optB88-vdW gives Ge3C5 (P1) (remark: doubtful: the gap is so narrow that the bands may be crossed or inverted) a calculated minimum direct band gap of 1.020 eV.

MS-B86bl gives TiNiGe (Pnma) a calculated VBM–CBM gap of 0.0 eV.